Crystal  Symmetry  System  Functional  Result
InGa3Te2Se2  P3m1  -  PET-OMat-S+D3(BJ) (machine-learned potential)  G$_{VRH}$ 15.09 GPa; Young's modulus (Voigt–Reuss–Hill average) 38.36 GPa; elastic constant C$_{11}$ 69.40 GPa; elastic constant C$_{12}$ 21.57 GPa; elastic constant C$_{13}$ 12.59 GPa; elastic constant C$_{33}$ 35.65 GPa
cementite (triiron carbide)  -  uniaxially strained by -1% along [001]  SevenNet-0 (machine-learned potential)  total energy per atom referenced to zero strain 0.518 meV/atom; uniaxial stress σ (positive in tension) -1.720 GPa
ordered In$_{0.5}$Al$_{0.5}$NO$_{4}$  C2, no. 5  -  PBE  average distance from the In site to its 4 nearest neighbors 2.139 angstrom
orthorhombic nickel monogermanide  Pnma, no. 62  uniaxially strained by -2.25% along [100]  PBE  density of states N(E) averaged over approximately E$_{F}$ ± 0.2 eV 0.334 states/eV per atom; total energy per atom referenced to zero strain 3.367 meV/atom; uniaxial stress σ (positive in tension) -2.951 GPa